Computed values

HfTiZr₄Si₄ (hafnium titanium zirconium silicide) (P4/m), biaxial ε∥ = -1%, (001) plane / HSE06 / N(E) within ~0.2 eV of EF: 0.614 states/eV per atom / elastic strain energy: 3.616 meV per atom / mean in-plane stress (negative in compression): -3.068 GPa
La-Ni-Ag compound LaNi₄Ag (F4̄3m) / LDA / N(E) within ~0.2 eV of EF: 1.026 states/eV per atom
Co-Pd-Ni compound Co₂Pd₆Ni (Fmmm), biaxial ε∥ = +0.75%, (001) plane / PBEsol / N(E) within ~0.2 eV of EF: 1.054 states/eV per atom / spin polarisation in the vicinity of the Fermi level: -65.55 % / maximum atom-resolved spin moment: 2.030 μ_B / elastic strain energy: 1.127 meV per atom / mean in-plane stress (negative in compression): 1.766 GPa
Co-Ni-Cu compound CoNi₄Cu₂ (C2/m) / HSE12s / N(E) within ~0.2 eV of EF: 0.247 states/eV per atom / spin polarisation in the vicinity of the Fermi level: -12.58 % / maximum atom-resolved spin moment: 2.047 μ_B
IrPtAg2Al4 (P4mm) / PBEsol / N(E) within ~0.2 eV of EF: 0.298 states/eV per atom / polycrystalline shear modulus in the Voigt-Reuss-Hill approximation: 42.03 GPa / VRH Young's modulus: 114.7 GPa / elastic constant C11: 220.2 GPa / elastic constant C12: 101.0 GPa / elastic constant C13: 124.6 GPa
MgZr₄N₅ (magnesium zirconium nitride) (Immm) / HSE06 / N(E) within ~0.2 eV of EF: 0.196 states/eV per atom
Mn2N (Pnnm) / r2SCAN / N(E) within ~0.2 eV of EF: 0.396 states/eV per atom / spin polarisation in the vicinity of the Fermi level: 14.38 % / maximum atom-resolved spin moment: 2.660 μ_B; vs experiment: Mn2N (orthorhombic, Pbcn): ordered moment = 1.6 μB (for Mn, 120 K)
Y₄SeO₂ (R3̄m), biaxial ε∥ = +1%, (112̄0) plane / PBEsol / N(E) within ~0.2 eV of EF: 0.541 states/eV per atom / elastic strain energy: 2.216 meV per atom / mean in-plane stress (negative in compression): 1.859 GPa